Calculated properties

Crystal & Space group & Method & Result \\
\hline
LiZnAs & P4/nmm & N12 & elastic constant C13 23.46 GPa; elastic constant C33 80.62 GPa; elastic constant C44 22.15 GPa; Poisson's ratio from the Hill-averaged bulk and shear moduli 0.261; polycrystalline longitudinal sound velocity 4.153 km s⁻¹; isotropic aggregate V_S 2.361 km s⁻¹ \\
CaIrGe2 & R-3m & DFT-HSE06 & elastic constant C13 49.44 GPa; elastic constant C33 85.36 GPa; elastic constant C44 40.66 GPa; Poisson's ratio from the Hill-averaged bulk and shear moduli 0.350; polycrystalline longitudinal sound velocity 3.977 km s⁻¹; isotropic aggregate V_S 1.912 km s⁻¹ \\
Sc2SbTe & P-6m2 & DFT-PBEsol & elastic constant C13 54.43 GPa; elastic constant C33 121.5 GPa; elastic constant C44 65.75 GPa; intraband plasma frequency ω_p (isotropic average) 3.289 eV; basal-plane Drude plasma energy ħω_p 3.094 eV; c-axis Drude plasma frequency 3.647 eV \\
PSeCl & R3m & rev-vdW-DF2 & elastic constant C13 12.04 GPa; elastic constant C33 39.49 GPa; elastic constant C44 8.04 GPa; Poisson's ratio from the Hill-averaged bulk and shear moduli 0.276 \\
RuIr & P4/mmm & DFT-PBEsol & elastic constant C13 243.7 GPa; elastic constant C33 615.7 GPa; elastic constant C44 293.8 GPa; Poisson's ratio from the Hill-averaged bulk and shear moduli 0.228; polycrystalline longitudinal sound velocity 6.261 km s⁻¹; isotropic aggregate V_S 3.716 km s⁻¹ \\
Fe2Co3Ge & P-3m1 & DFT-HSE06 & elastic constant C13 101.0 GPa; elastic constant C33 366.5 GPa; elastic constant C44 96.04 GPa; maximum local spin moment 3.315 Bohr magnetons; Poisson's ratio from the Hill-averaged bulk and shear moduli 0.261; polycrystalline longitudinal sound velocity 6.270 km s⁻¹ \\
Sr2IBr3 & P-4m2 & DFT-PBEsol & elastic constant C13 14.31 GPa; elastic constant C33 59.64 GPa; elastic constant C44 1.88 GPa; Poisson's ratio from the Hill-averaged bulk and shear moduli 0.387 \\
CsMg4PAs2 & P4/mmm & optPBE-vdW & elastic constant C13 11.28 GPa; elastic constant C33 43.42 GPa; elastic constant C44 12.48 GPa; Poisson's ratio from the Hill-averaged bulk and shear moduli 0.220; polycrystalline longitudinal sound velocity 4.224 km s⁻¹; isotropic aggregate V_S 2.531 km s⁻¹ \\